According to r2SCAN+U, monoclinic CuLi₂O₄Ti (space group C2/m, monoclinic) has a density of 4.02 g/cm³.

According to DFT-r2SCAN, monoclinic GaO₁₂SbScTaTi₂ (space group Cm, monoclinic) has a density of 5.91 g/cm³, an energy above competing phases of 35 meV/atom and a cohesive energy of 6.21 eV/atom.

According to DFT-r2SCAN, monoclinic NRhRuY₄Zr (space group Cc, monoclinic) has a density of 6.45 g/cm³, an energy above competing phases of 83 meV/atom, a cohesive energy of 5.68 eV/atom and a states at Fermi level of 0.71 per eV per atom.

At the DFT-r2SCAN level, Li3Pt4Al (space group Im-3m) shows a density of 13.34 g/cm³, a cohesive energy of 4.67 eV/atom and a states at Fermi level of 0.30 per eV per atom.

According to r2SCAN+rVV10, tetragonal Ga₄I₈LaTl (space group I-4, tetragonal) has a density of 5.39 g/cm³, an energy above competing phases of 101 meV/atom and a cohesive energy of 2.91 eV/atom.

According to r2SCAN+U, tetragonal CuOTl (space group P4₁, tetragonal) has a density of 7.85 g/cm³.

According to r2SCAN+U, monoclinic Ba₄FeO₁₂Os₂Sr (space group C2/m, monoclinic) has a density of 6.82 g/cm³, an energy above competing phases of 34 meV/atom and a states at Fermi level of 0.25 per eV per atom.

According to DFT-r2SCAN, cubic BaInO₆ScW (space group F-43m, cubic) has a density of 7.10 g/cm³, an energy above competing phases of 133 meV/atom and a cohesive energy of 6.06 eV/atom.

At the r2SCAN+rVV10 level, triclinic ordered Cs₀.₅Li₀.₅BeI₂Cl (space group P1, triclinic) shows a density of 3.81 g/cm³ and a cohesive energy of 3.18 eV/atom.

According to DFT-r2SCAN, tetragonal Ca₂La₂Li₁₂Te₃ (space group P4/nmm, tetragonal) has a density of 2.75 g/cm³, an energy above competing phases of 27 meV/atom, a cohesive energy of 2.56 eV/atom and a states at Fermi level of 0.43 per eV per atom.

At the r2SCAN+rVV10 level, BaB3N3F2 (space group P-1) shows a density of 3.69 g/cm³, an energy above competing phases of 36 meV/atom and a cohesive energy of 6.43 eV/atom.

At the r2SCAN+U level, rhombohedral O₆Rh₃V (space group R3, rhombohedral) shows a density of 7.23 g/cm³ and an energy above competing phases of 41 meV/atom.

According to DFT-r2SCAN, rhombohedral Al₄AuGe₂La (space group R-3m, rhombohedral) has a density of 5.87 g/cm³, an energy above competing phases of -12 meV/atom, a cohesive energy of 4.23 eV/atom and a states at Fermi level of 0.20 per eV per atom.

According to DFT-r2SCAN, tetragonal Ba₂BiO₄ (space group I4/mmm, tetragonal) has a density of 7.07 g/cm³, an energy above competing phases of 8 meV/atom, a cohesive energy of 4.74 eV/atom and a states at Fermi level of 0.11 per eV per atom.

At the DFT-r2SCAN level, Ba3Sc2O6 (space group I4/mmm) shows a density of 5.38 g/cm³, an energy above competing phases of -11 meV/atom and a cohesive energy of 6.16 eV/atom.

At the r2SCAN+rVV10 level, hexagonal CTa (space group P6₃/mmc, hexagonal) shows a density of 14.51 g/cm³, an energy above competing phases of 7 meV/atom, a cohesive energy of 8.74 eV/atom and a states at Fermi level of 0.25 per eV per atom. Experiment gives CTa (Fm-3m) a cohesive energy of 391 kcal/mol, or 8.48 eV per atom. Experiment gives CTa (NaCl type, Fm-3m) a density of 14.53 g/cm³ (theoretical (from lattice)).

At the DFT-r2SCAN level, tetragonal ordered AuIn₀.₅Ga₀.₅Te₂ (space group I-4, tetragonal) shows a density of 6.73 g/cm³, an energy above competing phases of 15 meV/atom and a cohesive energy of 2.95 eV/atom.

At the DFT-r2SCAN level, triclinic K₃LiNa₂P₁₈ (space group P1, triclinic) shows a density of 1.96 g/cm³, an energy above competing phases of 16 meV/atom and a cohesive energy of 3.19 eV/atom.

At the DFT-r2SCAN level, MgCoMo4O8 (space group F-43m) shows a density of 6.34 g/cm³, an energy above competing phases of 147 meV/atom and a cohesive energy of 5.58 eV/atom.

According to r2SCAN+rVV10, monoclinic B₁₅KN₁₈ (space group Pm, monoclinic) has a density of 2.19 g/cm³, an energy above competing phases of 21 meV/atom and a cohesive energy of 6.60 eV/atom.

According to DFT-r2SCAN, monoclinic Be₇Si₂Ti₃ (space group C2, monoclinic) has a density of 3.39 g/cm³, an energy above competing phases of 59 meV/atom, a cohesive energy of 4.53 eV/atom and a states at Fermi level of 0.17 per eV per atom.

At the DFT-r2SCAN level, rhombohedral Pt₃Rb₄S₅ (space group R3c, rhombohedral) shows a density of 5.35 g/cm³, an energy above competing phases of 44 meV/atom and a cohesive energy of 3.86 eV/atom.

According to DFT-r2SCAN, monoclinic Li₂S₃Zr (space group C2/m, monoclinic) has a density of 3.09 g/cm³, an energy above competing phases of -49 meV/atom and a cohesive energy of 4.68 eV/atom.

At the DFT-r2SCAN level, tetragonal BaGeHgSr (space group P4/nmm, tetragonal) shows a density of 6.50 g/cm³, an energy above competing phases of 8 meV/atom and a cohesive energy of 2.69 eV/atom.